crystal, space group, theory, remark, relative energy vs. the P-3m1 ordering with 0% heteroatomic pairs [meV/atom]
hexagonal C1 Cr1 Ta1 W1, P-6m2, rSCAN, doubtful: it includes the strain energy of another functional's geometry, -1.202
hexagonal Al1 C1 Ta1 Ti1, P-6m2, RPBE, doubtful: it includes the strain energy of another functional's geometry, -33.80